Computed values

- TiO₂ anatase, (112) film at 0% biaxial strain, space group I41/amd: r2SCAN+rVV10 (remark: not checked against measurements) strain energy relative to the unstrained cell 0.0 meV per formula unit, mean in-plane stress (positive for tension) 0.0 GPa
- reaction Ru(CH3C(O)CC(CH3)O)(acac)(CO)2* → Ru(acac)(CO)2* + CH3C(O)CC(CH3)O* on Ru/Si-terminated CsCl-type RuSi(110), acac: acetylacetonate: RPBE//rev-vdW-DF2 (remark: this method puts whole depositions too far uphill) ΔEr (each adsorbed species calculated separately) -1.26 eV
- the aqueous cleavage of the Si-O bond of SiF2-O in the ring SiF2O(SiH2O)2 (a cluster model of strained SiO2) by H3PO4, 3 further explicit waters, etchant at 1 mol/L, associative path: LC-ωPBE-D3(BJ)/SMD//B3LYP-D4 (remark: this method missed its lab check) maximum Gibbs energy rise from the reactants or any minimum to a later transition state at 25 °C 46.5 kJ mol⁻¹, log10 k (Eyring, per bond, k in s⁻¹, 25 °C, 1 M etchant) 4.7
- Nb5Si3 (I4/mcm), r2SCAN structure: hybrid DFT (HSE06) ballistic conductance per unit area across the (001) plane 0.434 ×10¹⁵ S/m², ballistic conductance per unit area across the (100) plane 0.415 ×10¹⁵ S/m², ballistic conductance per unit area across the (110) plane 0.422 ×10¹⁵ S/m², ballistic conductance per unit area across the (101) plane 0.423 ×10¹⁵ S/m², ballistic conductance per unit area across the (111) plane 0.423 ×10¹⁵ S/m²
- a shorted capacitor of wurtzite AlN (0001) between Si-ended NiSi2(111) electrodes, 8 cation planes thick, fluorite-type NiSi2 strained to fit the film, abrupt single-domain model: HSE06 band edges on the r2SCAN+rVV10 line-up (remark: this method missed its lab check; the electrode is strained by up to 5.8%; an electrode reconstructed) Φn (P pointing away from the interface) 1.94 eV, Schottky barrier for electrons ΦBn (P toward the contact) 2.96 eV, depth of the valence-band maximum below the electrode Fermi level (P away from the interface) 3.76 eV, φBp at the interface where P points from the film into the electrode 2.74 eV
- MoO(OH)Cl_ads → MoOCl_ads + OH_ads on Mo₂N(001) (β phase, Mo/N surface termination): rev-vdW-DF2 Mo-O bond length in the transition state (breaking bond) 3.04 Å, transition-state imaginary-mode wavenumber with immobile slab atoms, sign dropped 100 cm⁻¹, transition-state net Bader charge of the adsorbate -1.25 e, ZPE correction to the forward barrier -0.03 eV
- NiAl (Pm-3m), interstitial S, another low site, S next to 4 Ni and 2 Al, 1.51 Å from the nearest ideal Al site: RPBE on rescaled r2SCAN geometries (remark: not checked against measurements) ΔE without ZPE vs. the lowest-energy r2SCAN site (S next to 4 Ni and 2 Al) 0.02 eV
- amorphous Al₂O₃ surface with an F coverage of 7.2 nm⁻², reaction Al(hfac)2* + F* → Al vacancy + AlF(hfac)2(g) at a top Al atom (originally bonded to 2 O and 2 F), 1.11 nm² cell: r2SCAN+rVV10 (remark: not checked against measurements; a state may be metastable; crowded by its periodic images; one patch of a glass that a learned potential made; the surface is metastable, as it has a lower form) energy required for desorption of the etch product 3.04 eV